First-principles data

transition state for diffusion of O into the Si-terminated C49-TiSi2(021) surface, axes a < c < b, the most weakly bound atom of an adsorbed layer of 4.9 O atoms/nm² (4 per cell), with the others left on the surface, between its most stable site up to 2.37 Å deep and that 2.37 to 4.73 Å deep by rev-vdW-DF2 (remark: the real surface would probably be partly covered by its own adatoms) -> vibrational frequency of O in the fixed host (lower of two modes across the path) 556 cm⁻¹, vibrational frequency of O in the fixed host (higher of two modes across the path) 564 cm⁻¹
HfO2(-111) (monoclinic, clean surface), surface Hf atom (bonded to 6 O, and to N of the adsorbate; 0.9 Å below the adsorbate-free surface's top heavy atom; one of 2 alike) beside intact adsorbed Sn(NMe2)4, coverage = 0.76/nm2 by r2SCAN+rVV10 -> shortest bond length Hf-O 2.07 Å, longest bond length Hf-O 2.34 Å, bond length Hf-N (to the adsorbate) 2.28 Å
amorphous SiO2 between TiN(001) electrodes with 1.7 more O per nm², Ti atom (bonded to 5 N at 1.98 to 2.25 Å and 1 Si at 2.98 Å; 2.2 Å from the defect's centre; in the electrode's outer plane) at an O vacancy (2.0 Å into the amorphous SiO2 from the electrode's outer plane) in a stack by PBEsol ΔSCF on r2SCAN geometries (remark: atoms' shifts narrowly missed their lab check; one small model of the interface) -> core-level Ti 2p3/2 binding energy (from the Fermi level, calibrated to one measured line) 455.42 eV, core-level Ti 2p binding-energy shift (relative to the mean line inside the electrode without the defect) -0.12 eV, initial-state part of the Ti 2p shift (relative to the mean line inside the electrode without the defect) -0.13 eV, final-state (screening) part of the Ti 2p shift (relative to the mean line inside the electrode without the defect) 0.01 eV
bond-breaking step HCOOH* → COOH* + H* on oxygen-precovered ruthenium (0001), 5.9 O nm⁻², slab area 1.02 × 10⁻¹⁴ cm² per cell by harmonic transition-state theory on r2SCAN+rVV10//rev-vdW-DF2 (remark: the same calculation in rev-vdW-DF2 missed its lab check on clean surfaces' barriers; the barrier may be too high, as the path starts above the reactants' lowest state) -> log10 of the forward rate constant in s⁻¹ (200 °C) 5.4, log10 of the forward rate constant in s⁻¹ (300 °C) 6.6, log10 of the forward rate constant in s⁻¹ (400 °C) 7.5, log10 of the backward rate constant in s⁻¹ (300 °C, per site at unit coverages) 5.4
gas-phase dissociative ionization e⁻ + Ge(hmds)2 → Ge(hmds)⁺ + hmds + 2 e⁻, hmds: bis(trimethylsilyl)amido by B2GP-PLYP-D3(BJ)//ωB97X-D3(BJ) (remark: not checked against measurements) -> thermochemical threshold energy at 0 K 9.35 eV
bare (110)-oriented RuO2 surface, ordered monolayer of the carboxylic acid C9H18O2 (R-COOH → RCOO* + H*, R = octyl, H* on a surface anion), 5.1 molecules/nm², 2 per cell by BEEF-vdW on rev-vdW-DF2 geometries (remark: this kind of calculation missed its lab check; r2SCAN+rVV10's magnetism here may be an artefact; such changes were mostly too negative; not every molecule is bonded to the surface; protons moved, so the layer isn't quite the equation's product; without spin, though the layer may be magnetic) -> change in work function on coating -1.19 eV
a-In–Ga–Zn–O with cation ratio In:Ga:Zn = 2:1:3, Zn atom (with a share of the trapped electrons; neighbours O at 1.91, 2.01 and 2.07 Å; nearest metal In at 2.54 Å; 3.07 Å from the defect) at interstitial H (charge -1; as a hydroxyl; nearest metals Zn at 2.3 Å, Zn at 2.4 Å, Zn at 2.5 Å, Zn at 2.6 Å and In at 2.8 Å) by r2SCAN ΔSCF (remark: not checked against measurements; a learned potential made the glass; metals trap two of the electrons, and in HSE06 such forms are almost never as stable as charge +1; includes a lasting rearrangement of the glass; without the cell's charged background, about 0.2 eV higher per unit of positive charge) -> core-level Zn 2p binding-energy shift (relative to its element's mean in the defect-free film) -0.04 eV
sinoite (disilicon dinitride oxide), P-for-Si substitution neighboring a P-for-Si substitution, charge state -2 by r2SCAN -> Bader charge of Si (one atom 2.9 Å from the defect's centre) 3.10 e, Bader charge of Si (one atom 3.2 Å from the defect's centre) 3.11 e, Bader charge of N (one atom 3.2 Å from the defect's centre) -2.24 e, Bader charge of Si (one atom 3.3 Å from the defect's centre) 3.11 e, Bader charge of Si (one atom 3.4 Å from the defect's centre) 3.11 e, Bader charge of O (one atom 3.5 Å from the defect's centre) -1.62 e
the reaction Al(CH3)2Cl* → Al(CH3)2* + Cl* on Al-terminated RuAl(100) precovered with 2.5 Me-amd per nm², 1.61 nm² cell, Me-amd: N,N'-dimethylacetamidinate by r2SCAN+rVV10//rev-vdW-DF2 (remark: the same calculation in rev-vdW-DF2 missed its lab check on clean surfaces' barriers; the saddle has no imaginary mode on a rigid slab; the layer rearranges into a higher form than its reference, and a lower one may exist) -> activation barrier from the adsorbed reactant 0.48 eV
hydroxylated wurtzite ZnO(0001), with 5.6 bridging OH per nm², surface O atom (bonded to H and 2 Zn; 0.2 Å above the adsorbate-free surface's top heavy atom; one of 2 alike) beside the adsorbed product of the step O-H* + AlMe2(OiPr) → O-AlMe(OiPr)* + CH4, coverage 0.92 per nm² by r2SCAN+rVV10 (remark: the slab has an unscreened polarization field; the product may have lower forms) -> bond length O-H 0.96 Å, shortest bond length O-Zn 2.04 Å, longest bond length O-Zn 2.05 Å
cubic yttrium(III) oxide (No. 206), O vacancy neighboring a Si-for-Y substitution, charge 0, spin 1/2, on the Y site with 6 O at a mean 2.28 Å, about C1 symmetry, nucleus: O with 1 Si at 1.69 Å and 3 Y at 2.42 to 2.47 Å, 1.69 Å from the atom with the most spin by r2SCAN on HSE06 geometries (remark: this charge is never the stable one) -> quadrupole coupling eQVzz/h of ¹⁷O -2.53 MHz, net spin on the atom (in its Voronoi cell) 0.049 electrons
monoclinic HfO2, space group P21/c, with Ba on 6.25% and W on 6.25% of cation sites, zero stress, one Hf28Ba2W2O64 special quasirandom structure (SQS) by PBEsol -> mean static permittivity (at fixed strain) 23.6, lowest principal static permittivity (at fixed strain) 18.8, middle principal static permittivity (at fixed strain) 24.2, highest principal static permittivity (at fixed strain) 27.8
Si(111)–OH at 100% coverage of the Si atop sites, band of the bend of OH bonded to Si (4 modes per cell) at the reacting site after the step O-H* + MoO2Cl2 → O-MoO2Cl* + HCl, computational cell 1.2 nm² in area by r2SCAN+rVV10 (remark: an idealized termination; the product may have lower forms) -> harmonic wavenumber (intensity-weighted mean) 938 cm-1, harmonic wavenumber with D in place of H 680 cm-1
amorphous InGaO_x (In/Ga = 1/5), Ga atom (bonded to 4 O at 1.83 to 1.88 Å) (the lower in coupling of 2 such), quenched sample no. 5, free of defects by r2SCAN (remark: such values missed their lab check; a learned potential made the glass) -> quadrupole coupling C_Q of ⁷¹Ga -16.2 MHz, field-gradient asymmetry η 0.77
beta-gallia, O vacancy neighboring a C-for-O substitution, 4-fold Ga-coordinated O site (mean distance 2.01 Å) and 3-fold Ga-coordinated O site (mean distance 1.87 Å), total magnetic moment 0 μB for q = +2 and 1 μB for q = +1, metastable configuration for q = +1 by DD-r2SCAN (remark: one charge is never the lowest (negative U)) -> mass-weighted displacement ΔQ between the charge states (+2/+1) 9.20 amu^½ Å, largest displacement of an atom between the charge states (+2/+1) 1.04 Å
orthorhombic Hf0.5Zr0.5O2(100) film on an amorphous SiO2 substrate, Zr atom (bonded to 6 O at 1.97 to 2.23 Å; 2.4 Å from the defect's centre; 3.8 Å into the orthorhombic Hf0.5Zr0.5O2 from the interface) at an O vacancy (charge +2; 5.9 Å into the orthorhombic Hf0.5Zr0.5O2 from the interface) in a stack by PBEsol ΔSCF on HSE06 geometries (remark: atoms' shifts narrowly missed their lab check; one small model of the interface; the alloy is an ordered stand-in) -> core-level Zr 3d binding-energy shift (relative to the same atom without the defect) 0.18 eV, initial-state part of the Zr 3d shift (relative to the same atom without the defect) 0.16 eV, final-state (screening) part of the Zr 3d shift (relative to the same atom without the defect) 0.02 eV
Si vacancy with added 3 H near the interface of SiO2 on 4H-SiC(11-20), 2.3 Å into the 4H-SiC from interface 1 by HSE06 (remark: one site in one model; the defect moves or rebonds away from this site; its rebonding leaves an atom further out short of a bond; not checked against measurements) -> binding energy (positive if bound) relative to 3 separate atoms of interstitial H 6.8 Å into the 4H-SiC (Fermi level at the VBM of 4H-SiC) 2.93 eV, binding energy (positive if bound) relative to 3 separate atoms of interstitial H 6.8 Å into the 4H-SiC (Fermi level at mid-gap of 4H-SiC) 10.39 eV
β-Si3N4(0001) with 6.0 Si-H and 6.0 NH per nm², surface N atom (bonded to 2 Si, and to O of the adsorbate; 0.3 Å above the adsorbate-free surface's top heavy atom) beside reacted O3 (split into OH (with H from the slab, on Si), O (on Si) and O (on N)), coverage = 0.67/nm2 by PBEsol ΔSCF on r2SCAN+rVV10 geometries (remark: its lab check passed, but had no case like this; other products may be lower; less sure, as electrons probably drifted into a level that the hole pulls down) -> core-level N 1s binding energy (from the vacuum level of the adsorbate-free surface, calibrated to one measured line) 404.11 eV, core-level N 1s binding-energy shift (relative to the substrate's own line) 2.49 eV
HCl* dissociation to Cl* + H* on Si-terminated Mo3Si(110) at a preadsorbed O density of 11.8 nm⁻², slab area 1.35 × 10⁻¹⁴ cm² per cell by harmonic transition-state theory on RPBE//rev-vdW-DF2 (remark: the surface itself rearranges; an adsorbed state may be short-lived; the layer has a lower arrangement that the search missed) -> log10 of the forward rate constant in s⁻¹ (200 °C) 6.7, log10 of the forward rate constant in s⁻¹ (300 °C) 7.8, log10 of the forward rate constant in s⁻¹ (400 °C) 8.5
α-cristobalite SiO2(101) with 4.9 OCH3 per 100 Å², etch step (*O)3Si(OCH3) + HF(g) → (*O)2SiF(OCH3) + *OH (HF breaking the Si-O back bond), simulation box with 1.63 nm² in-plane area by transition-state theory on r2SCAN+rVV10 (remark: this method missed its lab check on barriers) -> log10 of the rate of crossing the barrier in s⁻¹ (from the gas at 1 Torr, per free site, 25 °C) -11.4, log10 of the rate of crossing the barrier in s⁻¹ (from the gas at 1 Torr, per free site, 250 °C) -5.5, log10 of the rate of crossing the barrier in s⁻¹ (from the gas at 1 Torr, per free site, 600 °C) -2.4, log10 of the rate constant of crossing the barrier in s⁻¹ (from the adsorbed state, 25 °C) -10.3, log10 of the rate constant of crossing the barrier in s⁻¹ (from the adsorbed state, 250 °C) -0.8, log10 of the rate constant of crossing the barrier in s⁻¹ (from the adsorbed state, 600 °C) 4.3
Co at a Mo site of the coincidence interface joining the (110) face of tetragonal MoSi2 to the (0001) face of β-Si3N4, area per solute 0.53 nm², supercell with 3:1 surface cells, rotation angle 29.9°, in-plane strains in Si3N4 of 3.1% and 2.8% by RPBE (remark: the same calculation in r2SCAN missed its lab check; an idealized interface, with no sites tried inside the Si3N4; the fracture surfaces are metastable) -> Rice-Wang change in the work of separation per solute atom (negative if embrittling) (solute on the MoSi2 fracture surface) 0.45 eV
MgCl2(10-14) surface, reaction Mg* + 2 Cl* + 2 Hdmae(g) → Mg vacancy + Mg(dmae)2(g) + 2 HCl(g) (dmae = 2-dimethylaminoethoxide) at a top Mg atom (originally bonded to 5 Cl), periodic surface cell, 1.56 nm² in area by r2SCAN+rVV10 (remark: this method missed its lab check on which materials etch) -> overall reaction energy per atom removed 3.63 eV
the aqueous oxidation of the Si-Si bond of Si(OH)3-SiH2F (a cluster model of silicon) by H2O2, 3 further explicit waters, etchant at 1 mol/L, multistep oxidation by r2SCAN-D4/SMD//B3LYP-D4 (remark: this method missed its lab check; in ωB97M-V/SMD it lies below a neighboring minimum, so is no barrier from that side) -> Gibbs energy of the first transition state relative to the separated reactants (Si-O forms and H transfer, 25 °C) 19.0 kJ/mol
amorphous In-Ga-Zn oxide (In:Ga:Zn = 5:1:6), O atom (bonded to 3 In and 1 Ga; 3.50 Å from the defect) at interstitial H (charge -1; as a hydroxyl; nearest metals Zn at 2.6 Å, In at 2.7 Å, Ga at 2.8 Å, In at 2.9 Å and In at 2.9 Å) by LAK on r2SCAN geometries (remark: such values missed their lab check; a learned potential made the glass; it may ionize in a larger cell; metals trap two of the electrons, and in HSE06 such forms are almost never as stable as charge +1) -> quadrupole coupling C_Q of ¹⁷O 3.34 MHz